Calculated properties

rutile titanium dioxide, Pt_Ti, charge +1, spin 1/2, about C1 symmetry, nucleus: Ti with 6 O at 1.82 to 2.12 Å, 2.12 Å from the atom with the most spin
functional: PBEsol on HSE06 geometries
remark: not checked against measurements
nuclear quadrupole coupling constant CQ of ⁴⁷Ti: -21.8 MHz